formula & case & functional & remark & result \\
\hline
gaseous Ni(EtCp)2 & name: bis(ethylcyclopentadienyl)nickel & ωB97X-D3(BJ) & - & distance from the Ni centre to the nearest ligand C atom 2.186 angstrom; longest Ni(center)–C(ligand) distance 2.201 angstrom; EtCp-Ni-EtCp angle 179 degrees \\
gaseous Ni(C2Me2)(CO)2⁻ & doublet, anion of: (2-butyne)dicarbonylnickel & ωB97X-D3(BJ) & more diffuse functions might bind the anion more; the ion is at best metastable & distance from the Ni centre to the nearest ligand C atom 1.778 angstrom; longest Ni(center)–C(ligand) distance 1.934 angstrom; carbon–nickel–carbon angle 112 degrees; C-Ni-C2Me2 angle 124 degrees \\
gaseous Ni(C2H4)(CO)3⁺ & doublet, cation of: tricarbonyl(ethylene)nickel & ωB97X-D3(BJ) & - & distance from the Ni centre to the nearest ligand C atom 1.972 angstrom; longest Ni(center)–C(ligand) distance 2.293 angstrom; smallest angle subtended at nickel by two bonded carbon atoms 99 degrees; maximum C–Ni–C valence angle 118 degrees; smallest C-Ni-C2H4 angle 104 degrees; largest C-Ni-C2H4 angle 116 degrees \\
gaseous Ni(allyl)2⁺ & doublet, cation of: bis(allyl)nickel & ωB97X-D3(BJ) & - & distance from the Ni centre to the nearest ligand C atom 2.007 angstrom; longest Ni(center)–C(ligand) distance 2.055 angstrom; allyl-Ni-allyl angle 150 degrees \\